Calculated properties

| compound | system | functional | remark | result |
|---|---|---|---|---|
| W(NtBu)2(NMe2)2 adsorbed on fluorinated α-Al2O3(0001), with 15.3 bridging F per nm² | coverage 0.73 per nm², intact | RPBE-D3//r²SCAN+rVV10 | not checked against measurements | adsorption energy (negative if bound) -0.76 eV |
| AlCl3 adsorbed on the Al/Ni-terminated (110) surface of NiAl precovered with Al at 12.8 nm⁻² | 0.94 nm² cell | optB88-vdW//rev-vdW-DF2 | the same calculation in rev-vdW-DF2 missed its lab check on clean surfaces | adsorption energy E_ads (negative = bound) -1.72 eV; adsorption energy penalty vs. the clean surface (positive = weaker binding) 0.01 eV |
| adsorbed BF3 on the clean (001) surface of C54-TiSi2 | coverage 0.64 per nm², intact | rev-vdW-DF2 | not checked against measurements; the thin slab distorts; the surface is metastable, as it has a lower form | adsorption energy (negative if bound) -1.04 eV |
| HfCl4 adsorbed on bare cubic TaN(100), distorted | coverage 0.65 per nm², intact | vdW-DF2 | the same calculation in r2SCAN+rVV10 missed its lab check; the clean slab has a lower form in this method; the thin slab distorts; the surface is metastable, as it has a lower form | adsorption energy (negative if bound) -2.77 eV |
| TiI4 adsorbed on Si(100)-(2×1), with one Cl on each dimer atom | coverage 0.85 per nm², intact | HSE06-D3//r²SCAN+rVV10 | not checked against measurements; at best metastable, as a reacted form is lower in r2SCAN+rVV10 | adsorption energy (negative if bound) -0.63 eV |
| HNMe2 adsorbed on bare MgO(100) | coverage 0.71 per nm², intact | RPBE-D3//r²SCAN+rVV10 | - | adsorption energy (negative if bound) -0.88 eV |
| Mo(PhEt)2 adsorbed on Mo(110) precovered with 9.1 O per nm² | 1.75 nm² cell, PhEt: ethylbenzene | RPBE//rev-vdW-DF2 | the same calculation in rev-vdW-DF2 missed its lab check on clean surfaces; includes a transfer of charge that depends on the cell, and is probably overstated | adsorption energy E_ads (negative = bound) -0.30 eV |
| AlMe2Cl adsorbed on β-Si3N4(0001) with 6.0 Cl and 6.0 NH per nm² | coverage 0.67 per nm², intact | RPBE-D3//r²SCAN+rVV10 | not checked against measurements; counts from the monomer, though the vapour can be largely dimers; at best metastable, as a reacted form is lower in r2SCAN+rVV10 | adsorption energy (negative if bound) -0.36 eV |
| atomic O adsorbed on GaN(0001), with three Cl for every four top Ga atoms | coverage 0.95 per nm² | rev-vdW-DF2//r²SCAN+rVV10 | not checked against measurements; the slab has an unscreened polarization field; a bond of the surface opens | adsorption energy (negative if bound) -2.81 eV; Ead referenced to 0.5 O2 0.27 eV |
| MoOCl4 on hydroxylated anatase TiO2(001) with 4.7 terminal OH per nm² | coverage 0.78 per nm², intact | RPA@PBEsol//r²SCAN+rVV10 | not checked against measurements; the real surface's reconstruction is left out | adsorption energy (negative if bound) -1.04 eV |
| BuSH adsorbed on bare RuAl(110) | coverage 1.00 per nm², intact | r²SCAN+rVV10 | this method missed its lab check; at best metastable, as a reacted form is lower in r2SCAN+rVV10 | adsorption energy (negative if bound) -2.01 eV |
| SiH3N(CH3)2 adsorbed on Si-terminated IrSi(011) (axes b < a < c) precovered with 3.8 PF3 per nm² | 1.57 nm² cell | optB88-vdW//rev-vdW-DF2 | the same calculation in rev-vdW-DF2 missed its lab check on clean surfaces | adsorption energy E_ads (negative = bound) -0.87 eV |
| H2 on fluorinated β-Ga2O3(010) (2.9 terminal F and 8.7 bridging F per nm²) | coverage 0.73 per nm², intact | HSE06-D3//r²SCAN+rVV10 | not checked against measurements; the surface is metastable, as it has a lower form | adsorption energy (negative if bound) -0.24 eV |
| atomic Cl adsorbed on fluorinated monoclinic HfO2(001), with 7.6 bridging F per nm² | coverage 0.95 per nm² | r²SCAN+rVV10 | not checked against measurements; one of several forms of this termination; the surface is metastable, as it has a lower form | adsorption energy (negative if bound) -1.20 eV; Ead referenced to 0.5 Cl2 0.11 eV |
| CH2CCHCCH on Al/Ir-terminated IrAl(110) | - | rev-vdW-DF2 | this method missed its lab check | adsorption energy E_ads (negative = bound) -3.64 eV; formation energy with CH4(g) and H2(g) as reference states 5.73 eV |
| HfCl4 on a free-standing WS2 monolayer | coverage 0.72 per nm², intact | rev-vdW-DF2//r²SCAN+rVV10 | not checked against measurements | adsorption energy (negative if bound) -0.41 eV |